SevenNet-0 (machine-learned potential) gives Mg2CuCd (space group Fm-3m) a wavenumber of the lowest-lying optical phonon at the Brillouin zone centre (negative if imaginary) of 61.27 1/cm.
MEAM (force field) predicts that Mn2FeCo (space group Pmmm) (+1% (001) biaxial strain) (remark: doubtful: it relaxed to a cell whose proportions differ from the given one's by over 8%) has a volume per atom of 12 Å³/atom.
HSE03 gives Ba2FeTaO6 (space group P4/mmm) a largest local magnetic moment (spin contribution) of 4.230 μB.
PBEsol predicts that NbWMo2 (space group Fm-3m) has a volume per atom of 16 Å³/atom.
LAK predicts that OsSi (space group Pm-3m) (remark: doubtful) has an average DOS within approximately ±0.2 eV of the Fermi level of 0.127 states/eV per atom.
LDA gives Sn3SiO8 (space group Cmmm) (ordered Pmmm structure with 50% unlike-atom pairs) (remark: doubtful: it includes the strain energy of another functional's geometry) an energy relative to the Immm ordering of -14.48 meV/atom.
PBE+D3(BJ) predicts that NbSTe (space group P3m1) (P3m1 order with 20% unlike pairs) has a volume per atom of 22 Å³/atom.
r2SCAN predicts that NbSi5C6 (space group P3m1) (-0.8% (0001) biaxial strain) has a computed band gap of 0.0 eV.
PBEsol+D3 gives Na2O (space group Pn-3m) (same cell size and shape as Ag2O) an elastic stiffness constant C11 of 40.97 GPa, an elastic stiffness constant C12 of 65.62 GPa and an elastic stiffness constant C44 of 6.38 GPa.
MEAM (force field) predicts that PdNi2 (space group P-3m1) (uniaxially strained by -1% along [0001]) has a volume per atom of 12 Å³/atom.
PBE gives Li2TaNbO6 (space group R-3) a unit-cell parameter a of 5.210 Å, a unit-cell edge length c of 13.85 Å, a density of 5.870 g/cm^3, an avg. NN distance rNN of 1.998 Å, a minimum distance from Li to its nearest neighbors of 2.009 Å and a maximum distance from Li to its first-shell neighbors of 2.009 Å.
SevenNet-0 (machine-learned potential) predicts that Sr2ScTaO6 (space group P4/mmm) has a formation energy of -3.2 eV atom⁻¹.
LAK predicts that NbTiAlC (space group P3m1) (remark: doubtful: it includes the strain energy of another functional's geometry) has a formation energy of -0.6 eV atom⁻¹.
PBEsol predicts that Na2TaNbO6 (space group R3) (under 4 GPa pressure) (remark: doubtful) has a harmonic mean of the directional hole effective masses of 5.106 mₑ.
LDA gives HfZrS4 (space group P-3m1) (uniaxially strained by -2.4% along [1-100]) an electron band mass of 0.46 mₑ.
PBEsol gives NaBiZr2O6 (space group P4mm) (remark: doubtful) a harmonic mean of the directional hole effective masses of 1.855 mₑ.
PBE predicts that ZnCd3O4 (space group P-43m) (+1% (001) biaxial strain) has a volume per atom of 16 Å³/atom.
PET-OMat-S (machine-learned potential) gives IrNiSi4 (space group P4/mmm) (remark: without LO-TO splitting) an ω_max(Γ) of 424 1/cm.
PBE gives Sn3Ge5 (space group P3m1) (uniaxially strained by +2% along [1-100]) a unit-cell parameter a of 4.367 Å, a unit-cell edge length c of 28.18 Å, a density of 5.200 g/cm^3, an avg. NN distance rNN of 2.599 Å, a minimum distance from Sn to its nearest neighbors of 2.663 Å and a maximum distance from Sn to its first-shell neighbors of 2.863 Å.
SCAN predicts that In3PAs2 (space group C2221) (remark: doubtful: it includes the strain energy of another functional's geometry) has a formation energy of -0.3 eV atom⁻¹.
GFN1-xTB (tight binding) predicts that hcp Ti (uniaxially strained by +1.5% along [1-100]) has an E_strained − E_unstrained of 2.506 meV/atom and an applied uniaxial stress (σ > 0 for tension) of 2.449 GPa.
HSEsol gives a freestanding sheet of CaZnCl4 a valence band maximum below the vacuum level of 8.9 eV.
AM05 predicts that LiPb2O6I (space group Fm-3m) (+1.5% biaxial strain in the (111) plane) has an electron band mass of 0.84 mₑ.
PBEsol gives Ge3N2 (space group R3m) an average DOS within approximately ±0.2 eV of the Fermi level of 0.230 states/eV per atom.